DFT results

| formula | symmetry | system | functional | remark | result |
|---|---|---|---|---|---|
| SrBiCuSe₃ | P2₁/m, monoclinic | at T = 300 K | r²SCAN+rVV10 | - | frequency below which phonons contribute 50% of κL in 100 nm grains 34 cm-1; frequency below which phonons contribute 90% of κL in 100 nm grains 107 cm-1 |
| Ta₃AlC₂ | P6₃/mmc, hexagonal | at T = 300 K | r2SCAN | - | cubic anharmonic force as a percentage of the harmonic force at classical thermal displacements 12; percentage of the inverse lifetime of heat-carrying phonons due to four-phonon collisions 8; percentage contribution of tunneling to thermal conductivity 0.00 |
| ErS₂ | P4/nmm, tetragonal | - | r²SCAN + spin-orbit coupling | The undoped crystal's own electrons and holes change the coefficient by 10 μV/K or more up to 10²⁰ per cm³ at 300 K, up to 10²¹ at 600 K and up to 10²¹ at 900 K, and the second set's often at heavier doping and lower temperature too. Those values hang on the overlap, and on giving electrons and holes the same relaxation time. r2SCAN can close a real gap | ni at 300 K 4.5e+21 per cm³; ni at 600 K 4.5e+21 per cm³; ni at 900 K 4.5e+21 per cm³ |
| tetragonal perovskite PbVO₃ | - | - | r²SCAN+U | - | distance to the convex hull 15 meV/atom; calculated density 7.42 g cm⁻³; E_form (SOC) -2.006 eV atom⁻¹ |
| GdSF | P4/nmm, tetragonal | - | r2SCAN | - | frequency-pressure slope of the highest phonon mode 4.4 cm-1/GPa; Grüneisen parameter of the highest-frequency mode 1.35; lowest mode gamma of vibrations at 50 cm-1 or higher 1.35; incompressibility 111 GPa |
| LiHgPO₄ | P4̄2₁m, tetragonal | at T = 600 K | r²SCAN+rVV10 | - | median heat-carrier MFP 7.3 nm; median vg of heat-carrying phonons 2.2 km s⁻¹; median lifetime of heat-carrying phonons 3.9 ps |
| MgZrN₂ | Pnma, orthorhombic | at T = 300 K | r2SCAN | - | lattice heat conductivity 22 W m-1 K-1; phonon thermal conductivity of the isotopically pure crystal 23 W m-1 K-1; phonon thermal conductivity for a grain size of 100 nm 10 W m-1 K-1; lattice thermal diffusivity 9.4 mm²/s; isochoric heat capacity Cv 2.32 MJ/(m³ K); heat-capacity-weighted anharmonic linewidth (% of frequency) 1.1 |
| In₂HfF₆ | P3̄m1, trigonal | - | r²SCAN+rVV10 | - | ΔHf -3.07 eV atom⁻¹ |